Calculated properties

Task: estimate the r²SCAN molecular dynamics result for the recoil ejection of Si2HCl3 from the surface of p(2×2)-reconstructed Si(100) slab (initially adsorbate-free, tilted dimers) with HCl added at an areal density of 6.8 nm⁻² (one run with Si2HCl3 recoiling as a unit at an initial 23.22 eV along the outward normal, bound to the surface by 2 Si–Si bonds, its Si starting 3.16 Å below the uppermost atom, 1.18 nm² supercell at 0 K).
Answer: maximum atomic displacement in the slab as the Si2HCl3 clears the surface 0.44 Å

Task: estimate the r²SCAN molecular dynamics result for the recoil ejection of H2O from the surface of reconstructed amorphous SiO2 surface with free OH, with 2.8 HCl/nm² added (1.018 eV recoil of H2O as a whole along the outward surface normal, no covalent bonds to the surface, O 0.83 Å below the highest atom, 1.45 nm² cell, 0 K, single trajectory) (remark: may be off, as the trajectory didn't conserve energy well; a learned potential made the glass).
Answer: maximum atomic displacement in the slab as the H2O clears the surface 1.18 Å

Q: What does r²SCAN molecular dynamics give for the recoil ejection of NH2 from the surface of GaN(10-10) slab whose top Ga atoms each carry one NH2 and whose top N atoms each carry one H (recoil: 4.192 eV to whole NH2, direction: outward normal, surface attachment: 1 N-Ga bond, depth of group's N below highest atom: 0.73 Å, cell: 0.99 nm², temperature: 0 K, one trajectory)?
A: The maximum atomic displacement in the slab as the NH2 clears the surface is 0.51 Å.

Task: estimate the r²SCAN molecular dynamics result for the recoil ejection of MoS from the surface of initially clean Mo(110) with 4.8 S atoms added per nm² (11.47 eV outward recoil normal to the surface applied to all of MoS including shared ligands, one trajectory, 10 Mo-Mo, 1 Mo-S, 2 S-Mo bonds to the surface, Mo 1.74 Å below the highest atom, A = 0.84 nm², T = 0 K).
Answer: maximum atomic displacement in the slab as the MoS clears the surface 0.70 Å

Task: estimate the r²SCAN molecular dynamics result for the recoil ejection of AlF from the surface of initially bare Al(111), then modified (added F: 3.6 per nm²) (kick along the outward normal to the group AlF as a whole with ligands that it shared with its neighbours, which has 8 Al-Al and 1 F-Al bonds to the surface and whose Al lies 3.72 Å below the highest atom, 0.83 nm² cell at 0 K, one trajectory after a recoil of 4.942 eV).
Answer: maximum atomic displacement in the slab as the AlF clears the surface 1.27 Å

Task: estimate the r²SCAN molecular dynamics result for the recoil ejection of SiHO from the surface of Si0.5Ge0.5(100)-(2×1), with one H on each dimer atom, then modified (added O: 3.3 per nm²) (kick along the outward normal to the group SiHO as a whole with ligands that it shared with its neighbours, which has 1 Si-Ge, 1 Si-O and 1 O-Si bonds to the surface and whose Si lies 1.36 Å below the highest atom, 1.22 nm² cell at 0 K, one trajectory after a recoil of 11.79 eV).
Answer: maximum atomic displacement in the slab as the SiHO clears the surface 0.93 Å

Task: estimate the r²SCAN molecular dynamics result for the recoil ejection of GaF from the surface of rearranged form of bare β-Ga2O3(010), then modified (O replaced by 2 F: 0.7 per nm²) (outward-normal kick to the whole GaF group incl. shared ligands, 3 Ga-O and 1 F-Ga bonds to the surface, Ga 0.53 Å below the highest atom, 1.37 nm² cell, 0 K, one trajectory, 16.23 eV recoil).
Answer: maximum atomic displacement in the slab as the GaF clears the surface 1.45 Å